Computed values

PBE0-D3(BJ)//ωB97X-D3(BJ) run on loss of Cl⁻ from B(SiH3)Cl2 on gas-phase electron attachment to leave neutral B(SiH3)Cl (remark: not checked against measurements) finished: thermodynamic energy threshold E_thr at 0 K = 1.49 eV
r2SCAN with semicore states run on amorphous In-Ga-Zn oxide (In:Ga:Zn = 1:3:6), O atom (bonded to 1 Ga and 3 Zn at 1.88 to 2.17 Å), defect-free, quenched sample 4 (remark: such values missed their lab check; a learned potential made the glass) finished: nuclear quadrupole coupling constant C_Q of ¹⁷O = 3.45 MHz
rev-vdW-DF2 run on H atom transfer from adsorbed CH2CHCHCHCCH to the Al-terminated θ-CuAl2(001) surface, leaving CHCHCHCHCCH* (remark: this method missed its lab check) finished: intrinsic activation energy of the surface step, from the adsorbed reactant = 1.33 eV, ETS − E(gas-phase reactant) = -1.84 eV
PBEsol + Boltzmann transport with a constant mean free path run on TaSnS2 (space group P6_3/mmc, hexagonal), r2SCAN lattice parameters and atomic positions (remark: not checked against measurements) finished: orbital contribution to the transverse MR ratio (3-axis avg., B·λ = 100 T·nm) = 1.6 %, orbital contribution to the transverse MR ratio (3-axis avg., B·λ = 1000 T·nm) = 22 %, longitudinal Lorentz-force magnetoresistance Δρ/ρ0 (three-axis mean, B × mean free path = 100 T nm) = 0.74 %, longitudinal Lorentz-force magnetoresistance Δρ/ρ0 (three-axis mean, B × mean free path = 1000 T nm) = 5.4 %
hybrid DFT (HSE06) run on substitutional N_O in the a-SiO2-based stack between Mo(110) electrodes, O excess 1.8 nm⁻², 1.5 Å from the outermost atomic plane of the electrode at interface 1, coordinated by 2 Mo and 1 Si, 8.9×10¹³ cm⁻² (remark: one site in one model; includes a wider rearrangement of the stack; only its sign was checked against measurements) finished: electron barrier shift (positive for an increase in effective work function) = -0.02 eV
r2SCAN + Landauer transport run on Si-terminated fluorite CoSi2(111)/O/Si-terminated fluorite CoSi2(111) junction with 8.2 O atoms/nm², stack given from the bottom upwards, close-packed rows parallel, two leads in alignment (remark: this method missed its lab check on sharp joins of pure metals; an idealized interface; a lower structure may exist) finished: resistance-area product = 4.71 fΩ m², electron reflection coefficient R (mean) = 79.6 %, G/A (Landauer) = 0.1689 ×10¹⁵ S/m²
scalar-relativistic r2SCAN run on an isolated pair of neutral Cr and I atoms, lowest electronic state found, head-on collision, by centre-of-mass energy (remark: not checked against measurements) finished: distance of closest approach r0 at E = 1 eV = 1.928 Å, distance of closest approach r0 at E = 3 eV = 1.841 Å, distance of closest approach r0 at E = 10 eV = 1.660 Å, distance of closest approach r0 at E = 30 eV = 1.424 Å, distance of closest approach r0 at E = 100 eV = 1.131 Å, distance of closest approach r0 at E = 300 eV = 0.870 Å
LAK on r2SCAN geometries run on amorphous Ga2O3, Ga atom (bonded to 4 O; 3.89 Å from the defect) at an O vacancy holding one H (charge +1; as H on metal; the missing O was bonded to 3 Ga; nearest metals Ga at 1.9 Å, Ga at 2.2 Å, Ga at 2.3 Å, Ga at 3.3 Å and Ga at 3.7 Å) (remark: such values missed their lab check; a learned potential made the glass) finished: ⁷¹Ga NMR quadrupolar coupling parameter C_Q = 25.2 MHz
a collision-limit estimate on r2SCAN-D4//PBE0-D3(BJ) run on gas-phase reaction Ti(NH2)4 → Ti(NH2)3 + NH2 (remark: not checked against measurements) finished: log₁₀ of the upper-bound high-pressure-limit rate coefficient in s⁻¹ at 200 °C = -20.9, log₁₀ of the upper-bound high-pressure-limit rate coefficient in s⁻¹ at 300 °C = -14.1, log₁₀ of the upper-bound high-pressure-limit rate coefficient in s⁻¹ at 400 °C = -9.3
ωB97M-V//ωB97X-D3(BJ) run on the gas-phase dissociation Si(allyl)Me3⁺ → SiMe3 + allyl⁺ (remark: not checked against measurements) finished: 0 K dissociation energy = 3.18 eV
DFT (r2SCAN) run on O at the coincidence-site interface formed by Ru(0001) and WC-structure TaN(0001) with Ta termination, one impurity atom per 1.01 nm², near-coincidence match of 16:13 surface cells, in-plane rotation 13.9°, misfit accommodated by straining TaN 2.2% and 2.2% (remark: not checked against measurements; an idealized interface, with no sites tried inside the TaN) finished: E_seg at the most stable segregation site, relative to an interstitial site in bulk Ru (negative if bound) = -3.89 eV
transition-state theory on PBE0-D3(BJ) run on gas-phase reaction WOF4 + SiH4 → W(O)HF3 + SiH3F (remark: not checked against measurements) finished: decadic logarithm of the rate per molecule (s⁻¹) at T = 200 °C with 100 Pa of the co-reactant = -7.8, decadic logarithm of the rate per molecule (s⁻¹) at T = 300 °C with 100 Pa of the co-reactant = -5.9, decadic logarithm of the rate per molecule (s⁻¹) at T = 400 °C with 100 Pa of the co-reactant = -4.6
transition-state theory on r2SCAN+rVV10 run on amorphous HfO2 surface bearing 6.7 OH groups per nm², H2 adsorbed on a full inhibitor layer of acetic acid (bound by AcOH + OH* → C2H3O2* + H2O; 6.7 per nm²), in-plane cell area 1.19 nm², pressure of the gas 10 Pa (remark: this method missed its lab check on layers' densities and losses; one patch of a glass that a learned potential made) finished: log10 of the equilibrium fractional coverage by the intact molecule at 250 °C, ignoring reactions = -7.3
ωB97M-V//ωB97X-D3(BJ) run on gaseous WCl2(NH2), name: amidodichlorotungsten finished: ground-state multiplicity = 4
LC-ωPBE-D3(BJ)/SMD//B3LYP-D4 with no outer waters run on aqueous conversion of [TiOCl(H2O)4]⁺ (distorted octahedral, singlet) to [TiCl(OH)2(H2O)3]⁺ (octahedral, singlet), liquid water as the balancing species (remark: not checked against measurements) finished: change in standard Gibbs free energy at 25 °C = 8.8 kJ/mol
RPBE//rev-vdW-DF2 run on NH2NH* dissociation to NHNH* and H* on the Mo/N termination of β-Mo2N(001) finished: intrinsic activation energy of the surface step, from the adsorbed reactant = 0.88 eV